rhombohedral Ni3Cu3Al2 [R3m, No. 160], Al_{Cu}^× center (next to 4 Al, 1 Cu and 3 Ni), 32-atom simulation cell, with respect to the elemental phases / AM05 (remark: doubtful: it includes the strain energy of another functional's geometry) / defect formation energy -0.27 eV
Ga4Al4N7P [Cm], neutral P interstitial, 32-atom cell, from the pure elements / GGA-PBEsol / defect formation energy 4.70 eV
tetragonal Sr2Ni4SnSb3 [P-4m2, No. 115], Va_{Ni}^× center (site 2 of 3), 30-atom simulation cell, with respect to the elemental phases / r2SCAN+rVV10 / defect formation energy 0.22 eV
tetragonal Ca2Rh4InSb3 [P-4m2, No. 115], Va_{Rh}^× center (site 2 of 3), 30-atom simulation cell, with respect to the elemental phases / GGA-PBEsol / defect formation energy 1.11 eV
trigonal RuNi2Al3 [P-3m1, No. 164], Va_{Ni}^× center, 36-atom simulation cell, with respect to the elemental phases / HSE06 hybrid DFT (remark: doubtful: it includes the strain energy of another functional's geometry) / defect formation energy 1.06 eV
tetragonal V8Zn [I4/mmm, No. 139], Va_{V}^× center (next to 12 V and 2 Zn), Zn-rich environment, 27 atoms per supercell / DFT-LDA (remark: doubtful: it includes the strain energy of another functional's geometry) / defect formation energy 2.85 eV
trigonal AuCuIn2Sn4 [P3m1, No. 156], In_{Sn}^× center (next to 3 Cu), 32-atom simulation cell, with respect to the elemental phases / r2SCAN meta-GGA / defect formation energy -0.19 eV
tetragonal TiRh2Si [I4/mmm, No. 139], Rh_{Ti}^× center, 32-atom simulation cell, with respect to the elemental phases / r2SCAN+SOC (remark: doubtful: it includes the strain energy of another functional's geometry) / defect formation energy 1.68 eV
orthorhombic ScCoP [Pnma, No. 62], H_{i}^× center, 24-atom simulation cell, with respect to the elemental phases / DFT-LDA (remark: doubtful: it includes the strain energy of another functional's geometry) / defect formation energy -0.26 eV
tetragonal Sr8PtBi5 [I-4, No. 82], Pt_{i}^× center, 28-atom simulation cell, with respect to the elemental phases / r2SCAN meta-GGA / defect formation energy -0.52 eV
monoclinic K2CaSnO4 [P2/m, No. 10], K_{Ca}^× center, 32-atom simulation cell, with respect to the elemental phases / r2SCAN meta-GGA / defect formation energy 5.94 eV
monoclinic InGa4As4Sb [Cm, No. 8], Va_{Ga}^× center (site 3 of 4), 30-atom simulation cell, with respect to the elemental phases / DFT-LDA / defect formation energy 3.02 eV
rhombohedral Sc2BiTe [R3m, No. 160], Bi_{Sc}^× center (site 2 of 2), 28-atom simulation cell, with respect to the elemental phases / GGA-PBEsol / defect formation energy 2.99 eV
Ag2Zn5Al [I4/mmm], neutral Ag-on-Al antisite, 32-atom cell, from the pure elements / GGA-PBEsol / defect formation energy -0.37 eV
trigonal K3Ta2FeO9 [P-3m1, No. 164], Va_{Ta}^× center, 30-atom simulation cell, with respect to the elemental phases / GGA-PBEsol (remark: doubtful: the cell isn't fully relaxed) / defect formation energy 15.77 eV
Mg2Al2S2Se3, Al_{Mg}^× center in a sheet, 36-atom simulation cell, with respect to the elemental phases / DFT-LDA (remark: doubtful: it includes the strain energy of another functional's geometry) / defect formation energy 1.71 eV
orthorhombic ordered GaP0.6As0.4 [Imm2, No. 44], Va_{Ga}^× center (next to 3 As and 1 P), 50-atom simulation cell, with respect to the elemental phases / PBEsol+D3 (remark: doubtful: it includes the strain energy of another functional's geometry) / defect formation energy 3.43 eV
WSn3S4Se4 [Cm], neutral S vacancy (site 2 of 3), 24-atom cell, from the pure elements / MACE-MPA-0 (machine-learned potential) / defect formation energy 1.57 eV
tetragonal MgLa2YO [P4/mmm, No. 123], Mg_{La}^× center, 30-atom simulation cell, with respect to the elemental phases / PET-MAD-S 1.6 (machine-learned potential) / defect formation energy 0.81 eV
orthorhombic La4Ir3Cu [Pmm2, No. 25], Va_{La}^× center (next to 4 Cu and 3 Ir), 32-atom simulation cell, with respect to the elemental phases / PET-OMAD-S (machine-learned potential) (remark: doubtful: it relaxed to a cell whose proportions differ from the given one's by over 8%) / defect formation energy 3.16 eV
tetragonal KTiF2Cl2 [P4/mmm, No. 123], K_{i}^× center, 24-atom simulation cell, with respect to the elemental phases / r2SCAN meta-GGA (remark: doubtful: the cells may be in different spin or electronic states, so their differences needn't come from the stated change) / defect formation energy -1.44 eV
orthorhombic Ag2In3Bi [Fmm2, No. 42], Bi_{In}^× center (next to 4 Ag, 3 Bi and 8 In), 36-atom simulation cell, with respect to the elemental phases / GGA-PBEsol / defect formation energy 0.27 eV
tetragonal CrPd12Bi3 [P4/mmm, No. 123], Pd_{Bi}^× center (site 2 of 2), 32-atom simulation cell, with respect to the elemental phases / BEEF-vdW (remark: doubtful: it includes the strain energy of another functional's geometry) / defect formation energy 0.38 eV
tetragonal TiRhAl5 [P4/mmm, No. 123], Va_{Al}^× center (12-fold site), 28-atom simulation cell, with respect to the elemental phases / DFT-LDA (remark: doubtful: it includes the strain energy of another functional's geometry) / defect formation energy 1.81 eV
tetragonal Hf2PdNi3Al2 [P-4m2, No. 115], Al_{Hf}^× center, 32-atom simulation cell, with respect to the elemental phases / DFT-LDA (remark: doubtful: it includes the strain energy of another functional's geometry) / defect formation energy 0.66 eV
tetragonal CuAl4 [I4/mmm, No. 139], H_{i}^× center, Al-rich environment, 25 atoms per supercell / r2SCAN meta-GGA / defect formation energy 0.76 eV
monoclinic InGa4Al3N8 [Pm, No. 6], Ga_{In}^× center, 64-atom simulation cell, with respect to the elemental phases / r2SCAN meta-GGA / defect formation energy -1.70 eV
hexagonal MgLaPd [P-62m, No. 189], La_{Mg}^× center, 27-atom simulation cell, with respect to the elemental phases / PET-OMat-S (machine-learned potential) / defect formation energy 0.62 eV
tetragonal Co3Pt2Ni3 [P-4m2, No. 115], Pt_{Ni}^× center (next to 4 Co, 4 Ni and 4 Pt), 32-atom simulation cell, with respect to the elemental phases / r2SCAN meta-GGA / defect formation energy -0.04 eV
orthorhombic B3N2P [C222, No. 21], P_{B}^× center (next to 3 N and 1 P), 24-atom simulation cell, with respect to the elemental phases / r2SCAN meta-GGA / defect formation energy 3.88 eV
InGa3N4 [P-4m2], neutral Ga-on-In antisite, 32-atom cell, from the pure elements / GGA-PBEsol / defect formation energy -1.25 eV
rhombohedral ordered AlAs0.5Sb0.5 [R-3m, No. 166], H_{i}^× center, 28-atom simulation cell, with respect to the elemental phases / HSE06 hybrid DFT (remark: doubtful: it includes the strain energy of another functional's geometry) / defect formation energy 0.86 eV